Calculated properties

Q: What does DFT-r2SCAN give for the (100) surface of LaRhGa3 (I4mm) (8.6 Å film)?
A: The surface energy is 1.2 J/m².

Q: What does SG4 give for MgPb2Se3(10-10) (P-3m1, #164) (7.2 Å film) (remark: doubtful: it includes the strain energy of another functional's geometry)?
A: The surface energy is 0.5 J/m².

Task: estimate the DFT (LDA) result for Y2NiZn(110) (P4/mmm, #123) (4.8 Å film) (remark: doubtful: it includes the strain energy of another functional's geometry).
Answer: surface energy 1.2 J/m²

Q: What does SevenNet-0 (machine-learned potential) give for Mg3Y3PdCu2(10-10) (P-62m, #189) (12.8 Å film)?
A: The surface energy is 0.9 J/m².